When the (110) surface plane of TaRuFeAl (space group #216) (8.5 Å thick film) is calculated with hybrid DFT (HSE06) (remark: doubtful), the work function φ is 4.75 eV.
When the (010) surface plane of AgAl3 (space group #59) (8.0 Å thick film) is calculated with DFT (r2SCAN), the work function φ is 4.43 eV.